Calculated properties

Task: estimate the PBEsol ΔSCF on r²SCAN+rVV10 geometries result for a surface Pd atom (bonded to 9 Pd, and to O of the adsorbate; level with the adsorbate-free surface's top heavy atom; one of 3 alike) beside the adsorbed product of the step H2O → OH* + H* (H2O dissociates at a bond to H) on uncovered (111) face of palladium (θ = 0.95 nm⁻²) (remark: the product may have lower forms).
Answer: Pd 3d5/2 core-level binding energy (CLBE, Fermi-level reference, aligned to one measured peak) 334.95 eV and Pd 3d5/2 chemical shift referenced to the substrate's own Pd 3d5/2 line -0.14 eV